DFT results

Formula; Space group; System; Method; Average volume per atom [Å3/atom]
orthorhombic ordered SnS₀.₅Se₀.₅; Pmm2; [001] axis strained uniaxially by +0.75%; DFT-PBE; 27
rhombohedral ordered HgSe₀.₅Te₀.₅; R3m; [0001] axis strained uniaxially by -1%; DFT-PBE; 34
tetragonal SnNb₂HfO₈; P4̄m2; -; DFT-PBE; 12
rhombohedral Ga₃AlSbP₃; R3m; -; PET-OMAD-S (machine-learned potential); 22
orthorhombic FeLi₃N₂; Ibam; -; RPBE; 9
cubic TiHfLaLiO₆; F4̄3m; -; DFT-PBE; 13
rhombohedral GaScO₃; R32; -; SevenNet-l3i5 (machine-learned potential); 11
cubic YMg₄Ca; F4̄3m; -; MACE-MPA-0 (machine-learned potential); 27